## Cr3SnN (Pm-3m, no. 221)
HSE06 hybrid DFT results
remark: doubtful: it includes the strain energy of another functional's geometry
ΔEf: 0.02 eV atom⁻¹

## La6MoO12 (R-3, no. 148)
r2SCAN meta-GGA results
remark: doubtful
hole eff. mass (directional harmonic avg.): 2.806 m_0

## MnFeF6 (R-3, no. 148)
r2SCAN meta-GGA results
remark: not the ground state
lowest optical phonon frequency at Γ (imaginary shown as negative): -403.1 cm-1

## Ti4CrN4 (I4/m, no. 87), under biaxial strain of +2.4% in the (001) plane
HISS results
DOS within ~0.2 eV of EF: 0.285 states/eV per atom
spin polarization ratio near the Fermi energy: 9.63 %
highest spin magnetic moment among all atomic sites: 2.986 Bohr magnetons